Pca2₁ HfO₂ with 50% Zr on the cation sites, stress-free, single Hf₁₆Zr₁₆O₆₄ special quasirandom structure, collective polarization reversal through the nonpolar tetragonal intermediate by HSE06 on r2SCAN+rVV10 geometries -> calculated band gap Eg (at the transition state) 6.0 eV
LaLuO₃ with the perovskite structure, epitaxial (001) film, +2% in-plane biaxial strain, P21/m symmetry by DD-PBE0 on r2SCAN+rVV10 geometries (remark: not checked against measurements; 4f levels left out) -> calculated band gap Eg 6.9 eV
Hf₀.₅Zr₀.₅O₂ in the tetragonal P42/nmc structure with Ca replacing 6.25% of the cations, charge-balanced by vacancies on 3.12% of the O sites, relaxed lattice parameters and positions (zero stress), one Hf₁₅Zr₁₅Ca₂O₆₂ SQS, no configurational averaging by HSE06 on r2SCAN+rVV10 geometries (remark: not checked against measurements; the tetragonal cell is distorted, and is tetragonal only on average) -> calculated band gap Eg (counting any defect levels) 5.6 eV
La-doped polar orthorhombic Hf₀.₅Zr₀.₅O₂ (Pca2₁) with La on 12.5% of cation sites and charge-compensating vacancies on 3.12% of O sites, relaxed lattice parameters and positions (zero stress), one Hf₁₄Zr₁₄La₄O₆₂ SQS, no configurational averaging by HSE (remark: not checked against measurements; the polar phase is strongly distorted) -> calculated band gap Eg (counting any defect levels) 5.3 eV
ZrO₂ in the tetragonal P42/nmc structure with Al replacing 6.25% of the cations, charge-balanced by vacancies on 1.56% of the O sites, epitaxially strained to the (111) plane of the polar phase at +1% biaxial strain, in its own lowest-energy orientation, single Zr₃₀Al₂O₆₃ SQS by HSE06 on r2SCAN+rVV10 geometries (remark: not checked against measurements) -> calculated band gap Eg (counting any defect levels) 5.5 eV
Si-doped tetragonal HfO₂ (P42/nmc, 12.5% cation substitution) with dopants sequentially filling adjacent cation planes perpendicular to the a axis of the polar phase, unstrained Hf₂₈Si₄O₆₄ supercell by HSE (remark: not checked against measurements; the tetragonal cell is distorted, and is tetragonal only on average) -> calculated band gap Eg (counting any defect levels) 6.0 eV
monolayer In₂Se₃ with the α-In₂Se₃-type structure, relaxed from an initially polar configuration at a biaxial strain of +4%, lower cations in fourfold and upper cations in sixfold coordination by HSE06 on r2SCAN+rVV10 geometries (remark: not checked against measurements) -> calculated band gap Eg 1.3 eV
Hf₀.₂₅Zr₀.₇₅O₂ in the tetragonal P42/nmc structure with Gd replacing 12.5% of the cations, charge-balanced by vacancies on 3.12% of the O sites, relaxed lattice parameters and positions (zero stress), one Zr₂₁Hf₇Gd₄O₆₂ SQS, no configurational averaging by r2SCAN+rVV10 (remark: not checked against measurements; the tetragonal cell is distorted, and is tetragonal only on average; 4f levels left out) -> calculated band gap Eg (counting any defect levels) 4.4 eV
Y-doped polar orthorhombic ZrO₂ (Pca2₁) with Y on 6.25% of cation sites and charge-compensating vacancies on 1.56% of O sites, film orientation (111), +1% biaxial strain, Zr₃₀Y₂O₆₃ simulation cell, one quasi-random structure by HSE06 on r2SCAN+rVV10 geometries (remark: not checked against measurements) -> calculated band gap Eg (counting any defect levels) 4.9 eV
layered hexagonal (held flat) AlN with Mg on 4.17% of the cation sites and O on 4.17% of the anion sites, stress-free, one quasi-random Al46Mg2N46O2 cell by r2SCAN+rVV10 (remark: the same calculation in HSE06 missed its lab check) -> calculated band gap Eg (counting any defect levels) 3.9 eV
Al-doped rutile TiO₂ with 2 Al replacing Ti and 1 O vacancy per 8 formula units, lowest-energy arrangement considered, +2% biaxial epitaxial strain, (100) film, SG P1 by HSE06 on r2SCAN+rVV10 geometries (remark: not checked against measurements) -> calculated band gap Eg 3.9 eV
Ca/Si co-substituted wurtzite AlN with cation-site fractions of 8.33% Ca and 8.33% Si, (0001) epitaxial film, -1% biaxial strain, alloy modeled by one Al₄₀Ca₄Si₄N₄₈ SQS, polarization reversal of 48 formula units along the lowest path found without constraints by HSE06 on r2SCAN+rVV10 geometries -> calculated band gap Eg (at the transition state) 4.2 eV
periodic stack of TiO₂ and SiO₂ (100) layers sharing one rutile lattice, 2 and 1 cation planes in turn, stress-free, space group Pnnm by DD-PBE0 on r2SCAN+rVV10 geometries (remark: not checked against measurements) -> calculated band gap Eg 3.2 eV
wurtzite Al0.75Sc0.25N with Y on 4.17% of the cation sites, stress-free, one quasi-random Al34Sc12Y2N48 cell by HSE (remark: this method missed its lab check) -> calculated band gap Eg (counting any defect levels) 4.7 eV
Er-doped m-ZrO₂ (P21/c), 6.25 cat% Er, with 1.56% compensating O vacancies, epitaxially strained to the (111) plane of the polar phase at +2% biaxial strain, in its own lowest-energy orientation, single Zr₃₀Er₂O₆₃ SQS by HSE06 on r2SCAN+rVV10 geometries (remark: not checked against measurements; 4f levels left out) -> calculated band gap Eg (counting any defect levels) 5.1 eV
Ba-doped polar orthorhombic HfO₂ (Pca2₁) with Ba on 3.12% of cation sites and charge-compensating vacancies on 1.56% of O sites, -2% biaxially strained (001) film, disorder represented by a single Hf₃₁BaO₆₃ SQS, concerted polarization flip via Pbcm as the oxygens pass between cations from one side of their plane to the other by HSE06 on r2SCAN+rVV10 geometries -> calculated band gap Eg (at the transition state) 5.2 eV
yttrium-doped GaN, hexagonal BN-like polymorph with planarity enforced, 33.3% cation-site doping, +3% biaxial strain relative to the wurtzite phase's (0001) plane, one Ga₃₂Y₁₆N₄₈ SQS cell by DFT-LDA (remark: the same calculation in HSE06 missed its lab check) -> calculated band gap Eg (counting any defect levels) 1.4 eV
3-layer MoS₂ with AbA BcB AbA stacking, site order: bottom to top, uppercase = anion by optB86b-vdW (remark: not checked against measurements) -> calculated band gap Eg 1.1 eV
Pca2₁ Hf₀.₅Zr₀.₅O₂ with 6.25% Ge on the cation sites, (001) epitaxial film, +1% biaxial strain, alloy modeled by one Hf₁₅Zr₁₅Ge₂O₆₄ SQS, polarization reversal of 32 formula units along the lowest path found without constraints by HSE06 on r2SCAN+rVV10 geometries -> calculated band gap Eg (at the transition state) 5.6 eV
Ca/Ti co-doped rocksalt GaN with 25% Ca and 25% Ti on the cation sites, relaxed lattice parameters and positions (zero stress), one Ga₂₄Ca₁₂Ti₁₂N₄₈ SQS, no configurational averaging by r²SCAN (remark: the same calculation in HSE06 missed its lab check) -> calculated band gap Eg (counting any defect levels) 1.9 eV
perovskite SrTiO3, (001) film clamped to the lattice of SrNbO3, space group Ima2 by GGA-PBEsol (remark: not checked against measurements) -> calculated band gap Eg 2.4 eV
Ba-doped polar orthorhombic ZrO₂ (Pca2₁) with Ba on 3.12% of cation sites and charge-compensating vacancies on 1.56% of O sites, (001) thin film, in-plane biaxial strain -1%, one Zr₃₁BaO₆₃ quasirandom supercell, homogeneous ferroelectric switching along the polar/spacer layer-exchange path by HSE06 on r2SCAN+rVV10 geometries -> calculated band gap Eg (at the transition state) 5.4 eV
wz-AlN with a cation-site In concentration of 8.33%, film orientation (0001), 0% biaxial strain, Al₄₄In₄N₄₈ simulation cell, one quasi-random structure by HSE06 on r2SCAN+rVV10 geometries (remark: this method missed its lab check) -> calculated band gap Eg (counting any defect levels) 4.8 eV
tetragonal (P42/nmc) ZrO₂ co-doped with Y on 3.12% and Sc on 3.12% of the cation sites, with compensating vacancies on 1.56% of the O sites, relaxed lattice parameters and positions (zero stress), one Zr₃₀YScO₆₃ SQS, no configurational averaging by HSE (remark: not checked against measurements) -> calculated band gap Eg (counting any defect levels) 5.6 eV
wz-AlN with a cation-site In concentration of 50%, zero stress, single Al₂₄In₂₄N₄₈ SQS, homogeneous polarization switching via the nonpolar h-BN-like phase by HSE06 on r2SCAN+rVV10 geometries -> calculated band gap Eg (at the transition state) 2.1 eV
Si-doped monoclinic ZrO₂ (P21/c) with 18.8% of cation sites substituted, relaxed lattice parameters and positions (zero stress), one Zr₂₆Si₆O₆₄ SQS, no configurational averaging by HSE (remark: not checked against measurements; a more distorted form of the stress-free monoclinic phase is lower) -> calculated band gap Eg (counting any defect levels) 5.0 eV
polar orthorhombic (Pca21) ZrO2 with Pr on 6.25% of the cation sites and compensating vacancies on 1.56% of the O sites, stress-free, one quasi-random Zr30Pr2O63 cell by GGA-PBEsol (remark: not checked against measurements; 4f levels left out) -> calculated band gap Eg (counting any defect levels) 3.3 eV
NaCl-type Al₀.₈₃Sc₀.₁₇N with Lu substituting 12.5% of the cations, relaxed lattice parameters and positions (zero stress), one Al₃₄Sc₈Lu₆N₄₈ SQS, no configurational averaging by HSE06 on r2SCAN+rVV10 geometries (remark: this method missed its lab check) -> calculated band gap Eg (counting any defect levels) 2.4 eV
P21/c polymorph of HfO₂ with an overall cation-site Al occupancy of 6.25%, a compensating O-site vacancy fraction of 1.56% and the dopants ordered to fill contiguous cation planes one at a time, perpendicular to the polar polymorph's c axis, unstrained Hf₃₀Al₂O₆₃ supercell by HSE (remark: not checked against measurements) -> calculated band gap Eg (counting any defect levels) 5.8 eV
TiO₂ in the rutile structure with Ti partially replaced by Al and Ta (1 and 1, respectively, in 8 formula units), lowest-energy arrangement considered, (101) film with in-plane lattice parameters fixed to those of RuO₂, SG P1 by GGA-PBEsol (remark: not checked against measurements; for one orientation of the dopants) -> calculated band gap Eg 2.0 eV
polar orthorhombic (space group No. 29, Pca2_1) Hf₀.₅Zr₀.₅O₂ containing W on 6.25% of cation sites and compensating cation-site vacancies on 3.12% of cation sites, relaxed lattice parameters and positions (zero stress), one Zr₁₅Hf₁₄W₂O₆₄ SQS, no configurational averaging by r2SCAN+rVV10 (remark: not checked against measurements) -> calculated band gap Eg (counting any defect levels) 2.9 eV
(213̄0)-plane 180° domain wall of wz-ZnS, array of kinks spaced 2.5 cells apart on an IDB*, wall moves as the kinks move, -2% equibiaxial strain in the (0001) plane by HSE06 on r2SCAN+rVV10 geometries (remark: not checked against measurements; small changes of the gap are unreliable) -> calculated band gap Eg (of a single domain, on the supercell's k-mesh) 3.4 eV, calculated band gap Eg (with the walls, on the supercell's k-mesh) 3.4 eV, E_VBM − E_VBM(single domain) 0.00 eV, CBM relative to the single-domain CBM 0.05 eV